* hydroxylated α-cristobalite SiO₂(101) (single silanols, 4.9 OH/nm²), adsorbed product of the step O-HfCl3* + H2Se → O-HfCl2(SeH)* + HCl (earlier: HfCl4 binds at O-H and loses Cl as HCl), surface coverage 0.61 nm⁻²: r2SCAN on r2SCAN+rVV10 geometries (remark: the product may have lower forms) change in the vacuum energy level from the adsorbate-free to the adsorbate-covered surface 0.46 eV